formula  symmetry  theory  mean Mg–neighbor distance (14 nearest neighbors) [Å]  mean Li–neighbor distance (14 nearest neighbors) [Å]
Li7Mg5Ni4Ag2  Cm  DFT (PBEsol)  2.882  2.861